DFT results

Formula & Space group & Theory & Remark & Formation enthalpy [eV per atom] \\
\hline
monoclinic Ga$_4$Al$_6$P$_5$Sb$_5$ & Cm & DFT-PBEsol & - & -0.22 \\
LaRuFeSi2 & I-4m2 & DFT (r2SCAN) & - & -0.67 \\
HfZrSi4C6 & Cm & hybrid DFT (HSE06) & - & -0.13 \\
monoclinic HfZrH$_4$S$_4$ & C2/m & PET-OMAD-S+D3(BJ) (machine-learned potential) & - & -0.98 \\
tetragonal AgTeCl$_5$F & I4mm & DFT-PBEsol & - & -0.72 \\
cubic intermetallic MnFeNiGa & F-43m & hybrid DFT (HSE06) & doubtful: it includes the strain energy of another functional's geometry & 0.05 \\
tetragonal intermetallic Y$_4$AgZn & P4/mmm & vdW-DF3-opt2 & doubtful: it includes the strain energy of another functional's geometry & -0.22 \\
trigonal Sc$_9$Bi$_3$CN$_2$ & P-3m1 & hybrid DFT (HSE06) & - & -0.96 \\
V2NbGa2 & P4/mbm & DFT (r2SCAN) & - & -0.24 \\
Hf3S2SeTe3 & R3 & DFT (r2SCAN) & doubtful: it includes the strain energy of another functional's geometry & -1.35 \\
monoclinic hafnium zirconium titanium nitride (HfZr$_2$TiN$_4$) & C2/m & SOGGA & doubtful: it includes the strain energy of another functional's geometry & -1.94 \\
monoclinic Ba$_2$CuAsO & P2$_1$/m & r2SCAN+rVV10 & - & -1.62 \\